First-principles data

formula; case; theory; remark; segregation energy from the film's middle (negative if favorable) [eV per Gd]
a free-standing (-111) film of 6 cation layers cut from monoclinic (P21/c) HfO2; bare, doped with 2 Gd for Hf and 1 O vacancy per 44 Å² cell, dopants in the outermost cation layer; r2SCAN+rVV10; this method missed its lab check; -1.284